DFT results

Calculations on monoclinic hafnium germanate(001) surface in P2/c, no. 13 (9.9 Å film) with WC (remark: doubtful: it includes the strain energy of another functional's geometry) yield a surface energy of 1.26 J/m2. With SevenNet-0 (machine-learned potential), we obtain for rhombohedral O6 Pb1 Sc2 Sn1 in R3, no. 146 a formation energy of -2.46 eV/atom. With GGA-PBEsol, we obtain for a (110) film of Ni (about 7 Å thick, with Pt for the outermost Ni) a work function of 5.37 eV. With LDA, we obtain for a neutral Mo vacancy in Mo3Al2C in P4132 (24-atom cell) a density of states within about 0.4 eV of the Fermi level of 0.552 states/eV per atom.